First-principles data

| Compound | System | Functional | Remark | Result |
|---|---|---|---|---|
| amorphous InGaZnO4 (cooled at 270 K/ps) | Ga atom (bonded to 5 O at 1.80 to 2.08 Å), defect-free, quenched sample 8 | r²SCAN with semicore states | such values missed their lab check; a learned potential made the glass | ⁷¹Ga quadrupole coupling constant (C_Q) 16.9 MHz |
| amorphous ternary oxide containing gallium and zinc in a mole ratio of 2 to 1 | Ga atom (bonded to 4 O; 2.70 Å from the defect) at interstitial H (charge -1; as a hydroxyl; nearest metals Ga at 2.4 Å, Zn at 2.4 Å, Ga at 2.7 Å, Ga at 2.9 Å and Ga at 2.9 Å) | LAK on r²SCAN geometries | such values missed their lab check; a learned potential made the glass; metals trap two of the electrons, and in HSE06 such forms are almost never as stable as charge +1; includes a lasting rearrangement of the glass | ⁷¹Ga quadrupole coupling constant (C_Q) -21.4 MHz |
| amorphous Ga₂O₃ | Ga atom (bonded to 5 O; 3.58 Å from the defect) at interstitial H (charge -1; as a hydroxyl; nearest metals Ga at 2.3 Å, Ga at 2.5 Å, Ga at 2.6 Å, Ga at 2.9 Å and Ga at 3.2 Å) | r²SCAN | such values missed their lab check; a learned potential made the glass; metals trap two of the electrons, and in HSE06 such forms are almost never as stable as charge +1; includes a lasting rearrangement of the glass | ⁷¹Ga quadrupole coupling constant (C_Q) -5.8 MHz; electric-field-gradient (EFG) asymmetry η 0.42 |
| amorphous In-Ga-Zn-O (In:Ga:Zn = 1:2:1) | Ga atom (bonded to 4 O; to 5 O without the defect; 3.85 Å from the defect) at an O vacancy (charge +2; the missing O was bonded to 1 In, 2 Ga and 1 Zn; nearest metals Ga at 2.4 Å, Zn at 2.5 Å, In at 2.5 Å, Ga at 2.8 Å and Ga at 3.6 Å) | LAK on r²SCAN geometries | such values missed their lab check; a learned potential made the glass | ⁷¹Ga quadrupole coupling constant (C_Q) -15.4 MHz |
| amorphous In-Ga oxide (In:Ga = 1:1) | Ga atom (bonded to 4 O; 3.52 Å from the defect) at an O vacancy holding one H (charge -1; as H on metal; the missing O was bonded to 3 In; nearest metals In at 1.6 Å, In at 2.1 Å, Ga at 3.1 Å, In at 3.5 Å and In at 3.6 Å) | r²SCAN | such values missed their lab check; a learned potential made the glass; it may ionize in a larger cell; metals trap two of the electrons, and in HSE06 such forms are almost never as stable as charge +1 | ⁷¹Ga quadrupole coupling constant (C_Q) 13.8 MHz; electric-field-gradient (EFG) asymmetry η 0.86 |
| amorphous In-Ga-Zn-O (In:Ga:Zn = 1:1:4) | Ga atom (bonded to 4 O and 1 H; to 5 O without the defect; 1.85 Å from the defect) at an O vacancy holding one H (charge -1; as H on metal; the missing O was bonded to 1 In, 1 Ga and 2 Zn; nearest metals Zn at 1.6 Å, In at 1.6 Å, Zn at 2.1 Å, Zn at 2.4 Å and Ga at 2.9 Å) | r²SCAN | such values missed their lab check; a learned potential made the glass; it may ionize in a larger cell; metals trap two of the electrons, and in HSE06 such forms are almost never as stable as charge +1 | ⁷¹Ga quadrupole coupling constant (C_Q) -18.2 MHz; electric-field-gradient (EFG) asymmetry η 0.33 |
| amorphous In-Ga-Zn-O (In:Ga:Zn = 1:1:2) | Ga atom (bonded to 4 O; 3.40 Å from the defect) at an O vacancy (charge +2; the missing O was bonded to 1 In and 3 Zn; nearest metals In at 2.1 Å, Zn at 2.3 Å, Zn at 2.5 Å, Zn at 2.8 Å and Ga at 3.4 Å) | HSE06 on r²SCAN geometries | such values missed their lab check; a learned potential made the glass | ⁷¹Ga quadrupole coupling constant (C_Q) -9.6 MHz |
| amorphous ternary oxide containing indium and gallium in a mole ratio of 3 to 1 | Ga atom (bonded to 4 O at 1.81 to 1.91 Å) (the lower in coupling of 2 such), defect-free quenched configuration #2 | HSE06 on r²SCAN geometries | such values missed their lab check; a learned potential made the glass | ⁷¹Ga quadrupole coupling constant (C_Q) 14.0 MHz |
| amorphous In-Ga oxide (In:Ga = 1:5) | Ga atom (bonded to 4 O; 2.77 Å from the defect) at interstitial H (charge +1; as a hydroxyl; nearest metals Ga at 2.5 Å, Ga at 2.5 Å, Ga at 2.7 Å, Ga at 2.8 Å and Ga at 3.1 Å) | r²SCAN | such values missed their lab check; a learned potential made the glass | ⁷¹Ga quadrupole coupling constant (C_Q) -14.4 MHz; electric-field-gradient (EFG) asymmetry η 0.33 |
| amorphous In-Ga-Zn oxide (In:Ga:Zn = 3:1:2) | Ga atom (bonded to 5 O at 1.84 to 2.10 Å), defect-free, quenched sample 2 | HSE06 on r²SCAN geometries | such values missed their lab check; a learned potential made the glass | ⁷¹Ga quadrupole coupling constant (C_Q) 12.6 MHz |
| amorphous ternary oxide containing indium and gallium in a mole ratio of 1 to 2 | Ga atom (with a share of the trapped electrons; neighbours O at 1.89, 1.92 and 1.94 Å; nearest metal Ga at 2.72 Å; 1.59 Å from the defect) at an O vacancy (charge 0; the missing O was bonded to 1 In and 2 Ga; nearest metals Ga at 1.6 Å, Ga at 1.7 Å, In at 2.2 Å, In at 3.3 Å and Ga at 3.5 Å) | LAK on r²SCAN geometries | such values missed their lab check; a learned potential made the glass | ⁷¹Ga quadrupole coupling constant (C_Q) -19.9 MHz; electric-field-gradient (EFG) asymmetry η 0.78 |
| amorphous ternary oxide containing gallium and zinc in a mole ratio of 1 to 1 | Ga atom (bonded to 4 O; 3.63 Å from the defect) at interstitial H (charge -1; as a hydroxyl; nearest metals Ga at 2.4 Å, Zn at 2.4 Å, Zn at 2.7 Å, Zn at 3.1 Å and Zn at 3.2 Å) | HSE06 on r²SCAN geometries | such values missed their lab check; a learned potential made the glass; metals trap two of the electrons, and in HSE06 such forms are almost never as stable as charge +1; includes a lasting rearrangement of the glass | ⁷¹Ga quadrupole coupling constant (C_Q) 17.0 MHz |
| amorphous ternary oxide containing gallium and zinc in a mole ratio of 5 to 1 | Ga atom (neighbours O at 1.88, 1.93, 1.93 and 2.14 Å; H at 1.55 Å; nearest metal Ga at 2.88 Å; 1.55 Å from the defect) at an O vacancy holding one H (charge -1; as H on metal; the missing O was bonded to 3 Ga; nearest metals Ga at 1.6 Å, Ga at 1.8 Å, Ga at 2.1 Å, Ga at 3.4 Å and Ga at 3.4 Å) | r²SCAN | such values missed their lab check; a learned potential made the glass; metals trap two of the electrons, and in HSE06 such forms are almost never as stable as charge +1 | ⁷¹Ga quadrupole coupling constant (C_Q) -13.6 MHz; electric-field-gradient (EFG) asymmetry η 0.70 |
| amorphous In-Ga-Zn-O (In:Ga:Zn = 3:2:1) | Ga atom (bonded to 4 O; 3.28 Å from the defect) at an O vacancy holding two H (charge 0; as two H on metals; the missing O was bonded to 2 In and 1 Zn; nearest metals In at 2.0 Å, Zn at 2.3 Å, In at 2.4 Å, Ga at 2.8 Å and Ga at 3.4 Å) | HSE06 on r²SCAN geometries | such values missed their lab check; a learned potential made the glass; the sign means little, as η is near 1 | ⁷¹Ga quadrupole coupling constant (C_Q) 10.9 MHz |
| amorphous In-Ga-Zn-O (In:Ga:Zn = 1:3:2) | Ga atom (bonded to 4 O; 2.75 Å from the defect) at interstitial H (charge +1; as a hydroxyl; nearest metals Ga at 2.4 Å, Zn at 2.6 Å, In at 2.6 Å, Ga at 2.7 Å and Zn at 2.9 Å) | LAK on r²SCAN geometries | such values missed their lab check; a learned potential made the glass | ⁷¹Ga quadrupole coupling constant (C_Q) 18.8 MHz |
| amorphous ternary oxide containing indium and gallium in a mole ratio of 2 to 1 | Ga atom (bonded to 5 O; 3.88 Å from the defect) at an O vacancy holding two H (charge 0; as two H on metals; the missing O was bonded to 4 In; nearest metals In at 2.1 Å, In at 2.2 Å, In at 2.6 Å, In at 2.6 Å and In at 3.5 Å) | r²SCAN | such values missed their lab check; a learned potential made the glass | ⁷¹Ga quadrupole coupling constant (C_Q) 6.4 MHz; electric-field-gradient (EFG) asymmetry η 0.22 |
| amorphous In-Ga-Zn-O (In:Ga:Zn = 2:2:1) | Ga atom (bonded to 4 O; 3.56 Å from the defect) at interstitial H (charge -1; as H on metal; nearest metals In at 1.8 Å, In at 2.0 Å, Ga at 2.8 Å, In at 3.1 Å and Zn at 3.2 Å) | LAK on r²SCAN geometries | such values missed their lab check; a learned potential made the glass; usually not the lowest form at this charge | ⁷¹Ga quadrupole coupling constant (C_Q) 28.6 MHz |
| amorphous In-Ga-Zn oxide (In:Ga:Zn = 4:2:3) | Ga atom (bonded to 4 O at 1.82 to 1.90 Å), defect-free, quenched sample 6 | r²SCAN with semicore states | such values missed their lab check; a learned potential made the glass; the sign means little, as η is near 1 | ⁷¹Ga quadrupole coupling constant (C_Q) -13.8 MHz |
| amorphous In-Ga-Zn-O (In:Ga:Zn = 2:1:1) | Ga atom (bonded to 5 O; to 4 O without the defect; 2.38 Å from the defect) at interstitial H (charge -1; as a hydroxyl; nearest metals Ga at 2.4 Å, In at 2.7 Å, In at 2.9 Å, Zn at 2.9 Å and In at 3.1 Å) | r²SCAN | such values missed their lab check; a learned potential made the glass; the structure isn't a minimum in HSE06; it may ionize in a larger cell; metals trap two of the electrons, and in HSE06 such forms are almost never as stable as charge +1; includes a lasting rearrangement of the glass | ⁷¹Ga quadrupole coupling constant (C_Q) -16.6 MHz; electric-field-gradient (EFG) asymmetry η 0.63 |
| amorphous In-Ga-Zn-O (In:Ga:Zn = 1:3:6) | Ga atom (bonded to 5 O; to 4 O without the defect; 2.67 Å from the defect) at interstitial H (charge -1; as a hydroxyl; nearest metals Zn at 2.4 Å, Zn at 2.4 Å, Zn at 2.6 Å, Ga at 2.7 Å and Ga at 2.8 Å) | r²SCAN | such values missed their lab check; a learned potential made the glass; metals trap two of the electrons, and in HSE06 such forms are almost never as stable as charge +1; includes a lasting rearrangement of the glass | ⁷¹Ga quadrupole coupling constant (C_Q) -15.7 MHz; electric-field-gradient (EFG) asymmetry η 0.74 |